Simulation summary

| crystal | space group | system | method | remark | result |
|---|---|---|---|---|---|
| ordered Ge0.25Si0.75O2 | P2/m | +2% biaxial strain in the (001) plane | rigid-ion Morse (force field) | - | energy relative to the unstrained cell 12.26 meV/atom; mean in-plane stress, positive in tension 11.13 GPa |
| ordered MgGe0.5Sn0.5O3 | Cc | +1.5% biaxial strain in the (100) plane | PBE | - | energy relative to the unstrained cell 2.189 meV/atom; mean in-plane stress, positive in tension 1.980 GPa |
| Mo2N (dimolybdenum nitride) | I4_1/amd | +2% biaxial strain in the (001) plane | MACE-MPA-0 (machine-learned potential) | - | energy relative to the unstrained cell 13.60 meV/atom; mean in-plane stress, positive in tension 7.980 GPa |
| ordered W0.5Mo0.5O3 | Pmm2 | +1.5% uniaxial strain along [001] | SevenNet-l3i5 (machine-learned potential) | - | energy relative to the unstrained cell 1.281 meV/atom; uniaxial stress, positive in tension 1.748 GPa |
| wurtzite indium(III) arsenide | - | -3% biaxial strain in the (0001) plane, other dimensions held | PET-OMat-S+D3(BJ) (machine-learned potential) | - | energy relative to the unstrained cell 22.13 meV/atom; mean in-plane stress, positive in tension -4.443 GPa |
| TiRuTe | F-43m | +4.5% biaxial strain in the (111) plane, other dimensions held | PET-OMAD-S (machine-learned potential) | - | energy relative to the unstrained cell 65.12 meV/atom; mean in-plane stress, positive in tension 11.46 GPa |
| FeCoO4 | - | 2D slab, +2% biaxial strain in its plane | CHGNet 0.3.0 (machine-learned potential) | - | energy relative to the unstrained cell 2.447 meV/atom; mean in-plane stress, positive in tension 1.174 N/m |
| Na2NiTiO4 | P2/m | +0.75% biaxial strain in the (100) plane | CHGNet 0.3.0 (machine-learned potential) | - | energy relative to the unstrained cell 0.583 meV/atom; mean in-plane stress, positive in tension 1.158 GPa |
| AgCuS (silver copper sulfide) | Cmcm | -2.4% biaxial strain in the (010) plane | LDA | doubtful: it relaxed to a cell whose proportions differ from the given one's by over 8% | energy relative to the unstrained cell 5.409 meV/atom; mean in-plane stress, positive in tension -2.287 GPa |
| Nb4VC5 | R-3m | -1% biaxial strain in the (11-20) plane | MACE-MPA-0 (machine-learned potential) | - | energy relative to the unstrained cell 4.116 meV/atom; mean in-plane stress, positive in tension -6.094 GPa |
| ordered Sb2S1.5Se1.5 | - | 2D slab, +2% biaxial strain in its plane | PET-MAD-S 1.6+D3(BJ) (machine-learned potential) | - | energy relative to the unstrained cell 3.894 meV/atom; mean in-plane stress, positive in tension 0.788 N/m |
| AgNiCu2Al4 | Pmmm | +3% biaxial strain in the (001) plane | PBE | doubtful | energy relative to the unstrained cell 8.832 meV/atom |